trigonal Cd5ZnSe5Te in P3, No. 143, neutral tellurium antisite on the cadmium site (Te_Cd) (site 3 of 3), vs. pure elements, 36 atoms/cell / HSE06 hybrid DFT (remark: doubtful: it includes the strain energy of another functional's geometry) / formation energy 3.15 eV
tetragonal Zr3Al2 (100) surface in P42/mnm, No. 136, 11.4 Å slab / vdW-DF2 / calculated band gap 0.00 eV [measured: bulk Zr3Al2 (P42/mnm): band gap = 0 eV (metallic, no gap)]